Simulation summary

MACE-MPA-0 (machine-learned potential) gives PdCoFe2 (P4/mmm, No. 123) a ΔE_f of 0.0 eV/atom.

rev-vdW-DF2 predicts that Ta2Si3C3Sn2 (R3m, No. 160) has a ΔE_f of 0.5 eV/atom.

r2SCAN gives PbSnSr2O6 (P4mm, No. 99) (remark: doubtful: it includes the strain energy of another functional's geometry) a ΔE_f of -2.2 eV/atom.

r²SCAN+D3(BJ)-ATM gives cubic Ba2BiTaO6 (Fm-3m) a ΔE_f of -2.8 eV/atom.

SCAN gives ScGaO3 (R3c, No. 161) (remark: doubtful: it includes the strain energy of another functional's geometry) a ΔE_f of -3.0 eV/atom.

In experiments on NbN (phase not stated), the formation enthalpy is -237.7 kJ/mol (298 K). PBEsol gives WC-type NbN (P-6m2) a ΔE_f of -1.4 eV/atom.

PBEsol gives Pd4GeSi3 (Pmc21) a ΔE_f of -0.6 eV/atom.

PET-OMAD-S (machine-learned potential) predicts that B5AlN6 (P3m1, No. 156) has a ΔE_f of -1.2 eV/atom.